First-principles data

Q: What does r2SCAN+U give for Cu2MnTiO6 (P2/m)?
A: The theoretical band gap is 0.49 eV.

Q: What does r²SCAN give for ScPtAs (F-43m)?
A: The shear modulus G is 51 GPa and the E-modulus is 134 GPa.